YSc2InN4 (I-4m2), -2% uniaxial strain along [110] / GGA-PBEsol (remark: without LO-TO splitting) / highest optical phonon frequency at Γ: 512 cm^-1
Pb2HgSe3 (P-3m1) / DFT-LDA / enthalpy of formation: -0.37 eV per atom
Na3CuO2 (Ibam), -1.6% biaxial strain in the (001) plane / PET-OMat-S (machine-learned potential) / strain energy per atom: 2.664 meV per atom / average of the two in-plane principal stresses (tension taken as positive): -1.966 GPa
Au2GePSb (Amm2, no. 38) / GGA-PBEsol / lattice parameter along the a axis: 10.38 Å / b-axis length: 3.579 Å / unit-cell edge length c: 11.86 Å / density: 9.333 g/cm^3 / average distance from each atom to its closest neighbor: 2.438 Å